crystal; space group; case; method; remark; per-atom excess energy E_exc vs. bulk (0 K) [eV per atom]; excess energy normalized by the nominal surface area at 0 K [J/m^2]
Nb; Im-3m; free-standing 1.82 nm thick (111) film, 19 atomic layers; r2SCAN; "not checked against measurements; magnetic here, unlike the bulk, perhaps spuriously"; 0.311; 2.48